Simulation summary

Q: What does ωB97M-V//r2SCAN+rVV10 give for aniline adsorbed on bare amorphous HfO2 (1.19 nm² cell) (remark: not checked against measurements; one patch of a glass that a learned potential made)?
A: The molecular adsorption energy (negative if bound) is -2.27 eV.

Q: What does transition-state theory on optB88-vdW//r2SCAN+rVV10 give for (cyclopentadienyl)trimethoxohafnium adsorbed on a full inhibitor layer of bis(dimethylamino)dimethylsilane (bound by SiMe2(NMe2)2 + H* → SiC4H12N* + C2H7N; 2.1 per nm²) on amorphous SiO2 with 4.1×10¹⁴ OH/cm² (1.45 nm² supercell) (remark: not checked against measurements; one patch of a glass that a learned potential made; the slab has a lower form; with estimated vibrations)?
A: The Ea(molecular desorption, 250 °C) in the Arrhenius rate law is 0.93 eV, the lg(k_des/s⁻¹), molecular desorption, T = 150 °C is 7.2, the lg(k_des/s⁻¹), molecular desorption, T = 250 °C is 9.4 and the lg(k_des/s⁻¹), molecular desorption, T = 350 °C is 10.8.

Q: What does DFT-LDA give for a 3-layer stack of H-MoTe2 in AbA BcB CbC stacking (atomic planes listed from the bottom, A/B/C for anions and a/b/c for cations) (remark: not checked against measurements; the LDA lacks long-range dispersion)?
A: The binding energy per interface between layers is 14.63 meV Å⁻².

Task: estimate the PBE0-D3(BJ) on r2SCAN+rVV10 geometries result for one CO2 molecule in amorphous SiN:H network in which H makes up 20% of the atoms (Si44N62H26 cell) (lowest-energy solute site in one amorphous cell, centred 1.74 Å from the nearest atom of the solute-free host, minimum solute–host separation r(O–H) = 1.97 Å) (remark: not checked against measurements; the glass is a bond-switching model; for the intact gas, which may also react with the glass).
Answer: incorporation energy relative to the isolated gas species (negative if bound) 0.34 eV